Calculated properties

Task: estimate the optB88-vdW//rev-vdW-DF2 result for adsorbed atomic H on the Al-terminated (001) surface of θ-phase CuAl<sub>2</sub> with a preadsorbed I coverage of 7.5 nm⁻² (cell cross-section 1.46 nm^2) (remark: the same calculation in rev-vdW-DF2 missed its lab check on clean surfaces; the surface itself rearranges; may include a further rebuilding of the surface).
Answer: formation energy (against H2(g)) 0.11 eV and change in adsorption energy from the clean surface (positive if weaker) 0.25 eV

Task: estimate the HSE06 result for an S_As substitution at an As dangling-bond site (one As, one Ga and one In back-bond) near the Al<sub>2</sub>O<sub>3</sub>/As-terminated In<sub>0.5</sub>Ga<sub>0.5</sub>As(001) interface (1.3 Å inside In<sub>0.5</sub>Ga<sub>0.5</sub>As from interface 2, where its bottom As-terminated (001) surface meets Al<sub>2</sub>O<sub>3</sub>) (remark: one site in one model; this method missed its lab check).
Answer: isotropic As-75 hyperfine coupling of the atom with the most spin (charge state -1) 144.3 MHz

Q: What does HSE06 ΔSCF on r2SCAN geometries give for the Cl-F pair (ClO–FO) in baddeleyite (zirconium dioxide) (charge 0, on the O site with 3 Zr at 2.05 to 2.16 Å, atom: Cl with 4 Zr at 2.46 to 3.13 Å, 1 F at 2.59 Å and 8 O at 2.72 to 3.06 Å, part of the defect) (remark: such values missed their lab check, which had only other elements)?
A: The core-level Cl 2p binding-energy shift (relative to Cl on O's site at charge +1) is -0.43 eV.

Task: estimate the ωB97X-D3(BJ) result for the transition state of the gas-phase oxidative addition Ru(Me-amd)2(CO) + CH3CH2I → Ru(Me-amd)2(C2H5)I(CO) (singlet path; Me-amd: N,N'-dimethylacetamidinate).
Answer: magnitude of the imaginary frequency 332 cm-1 and total Hirshfeld charge on the first reactant's atoms 0.02 e

Task: estimate the r2SCAN result for Pt at an interstitial site (Pt<sub>i</sub>) in rutile stannic oxide (P4<sub>2</sub>/mnm) (at the energy minimum of the migration path) (remark: not checked against measurements).
Answer: lowest principal value of the elastic dipole (positive if it expands the crystal) (charge +2, Fermi level at the valence band top) 7.8 eV, middle principal value of the elastic dipole (positive if it expands the crystal) (charge +2, Fermi level at the valence band top) 19.1 eV and highest principal value of the elastic dipole (positive if it expands the crystal) (charge +2, Fermi level at the valence band top) 27.7 eV

Task: estimate the r2SCAN result for an In atom (bonded to 5 O; 3.72 Å from the defect) at an O vacancy with one H 2.3 Å away (charge -1; as H on metal; the missing O was bonded to 1 In and 2 Ga; the metals nearest to the vacant site are Ga at 1.5 Å, Zn at 1.6 Å, Zn at 2.3 Å, Ga at 2.5 Å and Ga at 3.0 Å) in glassy InGaZnO<sub>4</sub> (remark: not checked against measurements; a learned potential made the glass; metals trap two of the electrons, and in HSE06 such forms are almost never as stable as charge +1; without the cell's charged background, about 0.2 eV higher per unit of positive charge; with the core hole its sign may differ).
Answer: initial-state In 1s binding-energy shift (relative to its element's mean in the defect-free film) 0.08 eV and initial-state In 1s binding-energy shift (relative to the same atom without the defect) -0.18 eV

Q: What does B3LYP-D4/C-PCM with no outer waters give for [PtCl2(OH)2]2- (solvent: water) (singlet, square-planar structure)?
A: The highest harmonic wavenumber is 3770 cm-1.

Q: What does harmonic transition-state theory on optB88-vdW//rev-vdW-DF2 give for the reaction Co(iPr-dad)2* → Co(CH3CH(CH3)NCHCNCH(CH3)CH3)(iPr-dad)* + H* on Co/Si-terminated CoSi(100) precovered with 10.2 H per nm² (1.56 nm² cell, iPr-dad: 1,4-diisopropyl-1,4-diazabutadiene) (remark: the same calculation in rev-vdW-DF2 missed its lab check on clean surfaces' barriers; any barrier to entering the layer is left out; may be too fast, as any rise to the separated fragments isn't counted)?
A: The log10 of the reaction probability per collision from the gas (300 °C, if the layer doesn't block it) is -8.0.

Task: estimate the DD-PBE0 on HSE06 geometries result for a Mn dopant on an Al site (MnAl) in alpha-aluminum oxide (R-3c) (charge -1, spin 5/2, about C3 symmetry, nucleus: Al with 6 O at 1.80 to 2.00 Å, 3.16 Å from the atom with the most spin, mean of 3 alike).
Answer: quadrupole coupling eQVzz/h of ²⁷Al -4.28 MHz and net spin on the atom (in its Voronoi cell) 0.002 electrons

Task: estimate the HSE06 result for the N-S pair (NO–SO) in quartz (silicon dioxide) (P3<sub>2</sub>21) (charge 0, spin 1/2, about C1 symmetry, nucleus: S with 2 Si at 2.09 Å, part of the defect, 2.78 Å from the atom with the most spin).
Answer: quadrupole coupling eQVzz/h of ³³S -16.9 MHz, field-gradient asymmetry η 0.80, net spin on the atom (in its Voronoi cell) 0.155 electrons, net s spin on the atom (in its PAW sphere) 0.008 electrons, net p spin on the atom (in its PAW sphere) 0.102 electrons and net d spin on the atom (in its PAW sphere) 0.002 electrons

Q: What does harmonic transition-state theory on r2SCAN+rVV10//rev-vdW-DF2 give for the reaction cyclo[CCH(O)CH2CH2CCHCHCH]* → CHCHCCH(O)CH2CH2CCH* on Rh(100) (remark: the same calculation in rev-vdW-DF2 missed its lab check on barriers)?
A: The log10 of the forward rate constant in s⁻¹ (200 °C) is 5.2, the log10 of the forward rate constant in s⁻¹ (300 °C) is 6.6, the log10 of the forward rate constant in s⁻¹ (400 °C) is 7.6 and the log10 of the backward rate constant in s⁻¹ (300 °C) is 0.7.

Q: What does collision-limit rate theory on r2SCAN-D4//ωB97X-D3(BJ) give for the protonolysis reaction TiH(CH<sub>3</sub>)Cl<sub>2</sub>(g) + H<sub>2</sub>(g) → TiH<sub>2</sub>(CH<sub>3</sub>)Cl(g) + HCl(g) (remark: the same calculation in ωB97M-V missed its lab check on rates; no saddle was found, and the real rate may be far lower)?
A: The log10 of an upper bound on the rate constant in cm³ molecule⁻¹ s⁻¹ (100 °C, high-pressure limit) is -37.0, the log10 of an upper bound on the rate constant in cm³ molecule⁻¹ s⁻¹ (200 °C, high-pressure limit) is -30.8, the log10 of an upper bound on the rate constant in cm³ molecule⁻¹ s⁻¹ (300 °C, high-pressure limit) is -26.8 and the log10 of an upper bound on the rate constant in cm³ molecule⁻¹ s⁻¹ (400 °C, high-pressure limit) is -24.0.

Q: What does harmonic transition-state theory on RPBE//rev-vdW-DF2 give for CH<sub>3</sub>OH(ads) → CH<sub>3</sub>O(ads) + H(ads) on acetylacetonate-covered Mo(321) (1.8 ligands/nm²) (1.67 nm² cell, acac: acetylacetonate) (remark: the layer has a lower arrangement that the search missed; any barrier to entering the layer is left out)?
A: The log10 of the reaction probability per collision from the gas (300 °C, if the layer doesn't block it) is -7.7.

Task: estimate the r2SCAN+rVV10 result for the reaction N-H* + Mg(EtCp)2 → N-Mg(EtCp)* + EtCpH (first ligand exchange) on β-Si3N4(0001) with 6.0 NH2 and 6.0 NH per nm² (1.50 nm² cell) (remark: this method missed its lab check on barriers; includes a rearrangement after desorption).
Answer: overall barrier (largest rise from any state to a later one, desorption included) 1.25 eV

Q: What does TASK give for N on O's site with added H near the interface of amorphous Al2O3 on amorphous InGa3Zn2O8 (2.5 Å into the amorphous InGa3Zn2O8 from interface 1) (remark: one site in one model; a metastable level in HSE06; the passivant doesn't stay bonded at the defect; includes a wider rearrangement of the stack; an unsure charge correction; the same calculation in HSE06 missed its lab check)?
A: The transition level above valence band of amorphous InGa3Zn2O8 (+5/+4) is 1.22 eV, the transition level above valence band of amorphous InGa3Zn2O8 (+3/+2) is 1.61 eV and the transition level above valence band of amorphous InGa3Zn2O8 (+2/+1) is 1.40 eV.

Task: estimate the rev-vdW-DF2 result for Ir(acac)3 adsorbed on Ir(111) precovered with 3.7 CH3 per nm² (1.61 nm² cell, acac: acetylacetonate) (remark: this method missed its lab check on clean surfaces).
Answer: adsorption energy (negative if bound) -1.49 eV and change in adsorption energy from the clean surface (positive if weaker) 0.73 eV